crystal & system & theory & remark & result \\
\hline
clean TiN(100) & reaction [C6H9]* + RuO4 → [C6H9]O2RuO2* at a full inhibitor layer of 1-hexyne (bound by BuCCH → C6H9* + ½ H2; 5.6 per nm²), less one molecule per cell,, surface cell area 1.78 nm² & optB88-vdW//r2SCAN+rVV10 & not checked against measurements; its electronic state is in doubt; other bonds change too & adsorbed-product state energy with respect to the isolated reactants -4.17 eV \\
clean W(110) & reaction AlMe2(OiPr) → AlC4H10O* + CH3* (AlMe2(OiPr) = isopropoxodimethylaluminium) at a full inhibitor layer of butanethiol (bound by BuSH → C4H9S* + ½ H2; 6.1 per nm²), 1.48 nm² periodic slab, gas held at 10 Pa & transition-state theory on r2SCAN+rVV10 & not checked against measurements; from a constrained structure, not a true saddle; the inhibitors move aside, over an unknown barrier; the top may be a constrained point on the way into the layer; with estimated vibrations & Arrhenius activation energy referenced to the adsorbed state at 250 °C 3.18 eV; log10(A / s⁻¹) for the reaction from the adsorbed state at 250 °C 10.7; common logarithm of the forward reaction rate coefficient (per second, from the adsorbed state) at 250 °C -19.9; log10 of the reaction probability at 250 °C -35.0 \\
hydroxylated monoclinic HfO2(-111), with 2.3 terminal OH and 2.3 bridging OH per nm² & reaction O-[C3H9Si]* + MoO2Cl2 → O-MoOCl2(O[C3H9Si])* at a full inhibitor layer of (dimethylamino)trimethylsilane (bound by SiMe3(NMe2) + H* → SiC3H9* + C2H7N; 3.1 per nm²), less one molecule per cell,, 1.31 nm² cell & r2SCAN+rVV10 & not checked against measurements; a higher saddle may lie on the way; the reference layer relaxed to a lower form & apparent barrier (transition state vs. separated reactants) -1.28 eV; activation energy from the adsorbed state 0.82 eV \\
α-cristobalite SiO2(101) with 4.9 Cl per nm² & reaction MoCl5 → MoCl4* + Cl* (opening one of the surface's Si-O bonds), 1.63 nm² cell, gas at 10 Pa & transition-state theory on rev-vdW-DF2//r2SCAN+rVV10 & this method missed its lab check on sticking probabilities; a lower path may exist; with estimated vibrations & common logarithm of the forward reaction rate coefficient (per second, from the adsorbed state) at 250 °C -19.0 \\
bare Cu(111) & reaction Ru(chd)(CO)3 → Ru(chd)(CO)2* + CO* (Ru(chd)(CO)3 = tricarbonyl(1,3-cyclohexadiene)ruthenium) at a full inhibitor layer of acetylacetone (enol) (bound by Hacac → C5H7O2* + ½ H2; 2.7 per nm²), less one molecule per cell,, 1.48 nm² cell & rev-vdW-DF2//r2SCAN+rVV10 & not checked against measurements; the inhibitors move aside, over an unknown barrier & apparent barrier (transition state vs. separated reactants) -0.21 eV; activation energy from the adsorbed state 0.56 eV; transition-state energy difference between the inhibited and uninhibited surfaces (inhibited − uninhibited, each at its best site) 0.22 eV; adsorbed-product state energy with respect to the isolated reactants -1.01 eV \\
clean Ru(0001) & reaction HfCp2Me2 → C12H15Hf* + H* (by C-H scission; HfCp2Me2 = bis(cyclopentadienyl)dimethylhafnium) at a full inhibitor layer of butanethiol (bound by BuSH → C4H9S* + ½ H2; 5.7 per nm²), less one molecule per cell,, surface cell area 1.57 nm² & r2SCAN+rVV10 & an unconfirmed saddle; the inhibitors move aside, over an unknown barrier & Bader charge of the reacting Ru atom at the transition state 0.12 e; Bader charge of the reacting C atom at the transition state -0.26 e; Bader charge of the reacting H atom at the transition state -0.03 e \\